First-principles data

formula & space group & case & functional & calculated E$_{g}$^dir [eV] \\
\hline
niobium iron antimonide half-Heusler & - & +3% uniaxial strain along [001] & GW (G₀W₀@PBEsol) & 0.812 \\
Li$_{3}$BiS$_{3}$ & R3c & - & PBE & 2.792 \\